Calculated properties

compound, case, functional, remark, result
interstitial O near the SiO₂/4H-SiC interfaces on both polar faces, "4.6 Å from interface 1 into the 4H-SiC, Si-face (0001) 4H-SiC in contact with SiO₂, 1×C + 1×Si bonds for Q = 0, 3×Si bonds for Q = -2", HSE06, one site in one model, "net spin moment (charge state -2) 0.00 μB; length of the O atom's shortest bond, to Si (charge state -2) 1.714 Å; intrinsic atomic orbital (IAO) charge of the O atom (charge state -2) -0.97 e"
Ga dangling bond (backed by two As and one O) with added SH near the interface of Al2O3 on cation-terminated In0.5Ga0.5As(001), "in the In₀.₅Ga₀.₅As layer, 0.3 Å from its lower cation-terminated (001) boundary with Al₂O₃ (interface 2)", HSE06, one site in one model; the passivant also bonds to other atoms, net spin moment (charge state -2) 0.00 μB